Simulation summary

Compound; Space group; System; Theory; Remark; Isotropic ⁷³Ge hyperfine constant [MHz]; Anisotropic ⁷³Ge hyperfine coupling constant b (A∥ = a + 2b) [MHz]
diamond-cubic Ge; Fd-3m; N substitutional adjacent to a Si substitutional (NGe–SiGe), at the measured lattice, charge 0, spin 1/2, about Cs symmetry, nucleus: Ge with 3 Ge at 2.44 to 2.45 Å, with the most spin; r2SCAN on HSE06 geometries; the isotropic part lacks core polarization; -141; -22.5
rutile GeO2; -; Y-for-Ge substitution (YGe), charge +1, spin 1, about C2v symmetry, nucleus: Ge with 6 O at 1.83 to 1.98 Å, 1.98 Å from the atom with the most spin, mean of 2 alike; DD-PBE0 on HSE06 geometries; the isotropic part lacks core polarization; 3.51; 0.09
alpha-Al2O3; R-3c; Ge-for-Al substitution adjacent to a Zr-for-Al substitution (GeAl–ZrAl), charge -1, spin 1/2, about C3 symmetry, nucleus: Ge with 3 O at 2.00 to 2.01 Å, part of the defect and with the most spin; HSE06; the isotropic part lacks core polarization; -199; -27.0
beta-Ga2O3; C2/m; Ge on Ga's site next to interstitial O, charge 0, spin 1/2, on the Ga site with 4 O at a mean 1.84 Å, about C1 symmetry, nucleus: Ge with 5 O at 1.79 to 1.88 Å, part of the defect, 1.88 Å from the atom with the most spin; DD-PBE0 on HSE06 geometries; "this charge is never the stable one; the isotropic part lacks core polarization"; 9.75; -0.34